Computed values

| crystal | symmetry | system | functional | result |
|---|---|---|---|---|
| Sc8HfP6 | R-3 | at 1.5 GPa | OFR2 | average DOS within approximately ±0.4 eV of the Fermi level 0.467 states/eV per atom |
| Fe3CuPtNi7 | Pmmm | - | r²SCAN | average DOS within approximately ±0.4 eV of the Fermi level 0.638 states/eV per atom; spin polarisation of the electronic states near the Fermi level -56.24 %; max. atomic spin moment ms 3.212 μB |
| Sr4Ti4O11 | Amm2 | - | r²SCAN | average DOS within approximately ±0.4 eV of the Fermi level 0.247 states/eV per atom; spin polarisation of the electronic states near the Fermi level 30.24 %; max. atomic spin moment ms 0.378 μB |
| Sr2Mg2ZnHg3Si4 | Pm | - | HSE | average DOS within approximately ±0.4 eV of the Fermi level 0.127 states/eV per atom |
| PbSi5Se8 | C2/m | - | HSE | average DOS within approximately ±0.4 eV of the Fermi level 0.227 states/eV per atom |
| Sc3WN4 | P2/c | - | vdW-DF3-opt1 | average DOS within approximately ±0.4 eV of the Fermi level 0.188 states/eV per atom |
| TaMoRu2Ni2Si6 | Cm | +1% uniaxial strain parallel to [001] | BEEF-vdW | average DOS within approximately ±0.4 eV of the Fermi level 0.443 states/eV per atom; energy relative to the unstrained structure 0.482 meV atom⁻¹; tension-positive uniaxial stress 0.993 GPa |
| La4Zn4Al3In | Pm | -0.75% uniaxial strain parallel to [100] | rev-vdW-DF2 | average DOS within approximately ±0.4 eV of the Fermi level 0.613 states/eV per atom |